Calculated properties

* Cs3Mn2GeCl9 (space group P-3m1): r2SCAN+rVV10 formation enthalpy -1.87 eV per atom
* beta-W-type Nb3In: DFT-r2SCAN formation enthalpy -0.05 eV per atom
* LiAcSb2Se (space group #129): r2SCAN+rVV10 formation enthalpy -1.24 eV per atom
* CuSiAsS (space group #29): DFT-r2SCAN formation enthalpy -0.34 eV per atom
* Au2PbSb (space group P-6m2): r2SCAN+rVV10 formation enthalpy -0.05 eV per atom
* ordered Ba2SbI0.5Cl0.5 (space group #166): r2SCAN+rVV10 formation enthalpy -1.80 eV per atom
* Hf3Mo3BeAs2 (space group #189): DFT-r2SCAN formation enthalpy -0.58 eV per atom
* GaSbCl6 (space group #14): r2SCAN+rVV10 formation enthalpy -1.24 eV per atom
* perovskite TbRhO3: DFT-r2SCAN formation enthalpy -2.46 eV per atom
* PdSnS (space group #198): DFT-r2SCAN formation enthalpy -0.54 eV per atom
* Li4RhH4 (space group #87): DFT-r2SCAN formation enthalpy -0.46 eV per atom
* Na32PdO15 (space group #123): DFT-r2SCAN formation enthalpy -1.23 eV per atom
* Cs2CaSiO4 (space group #31): DFT-r2SCAN formation enthalpy -2.68 eV per atom
* Li2TiO3 (space group Imm2): DFT-r2SCAN formation enthalpy -2.84 eV per atom; vs measured: Li2TiO3 (C2/c): formation enthalpy -1670.7 kJ/mol (298.15 K)
* NaSn4 (space group #87): DFT-r2SCAN formation enthalpy 0.01 eV per atom
* NaTiO(AsO4) (space group Pna21): DFT-r2SCAN formation enthalpy -2.29 eV per atom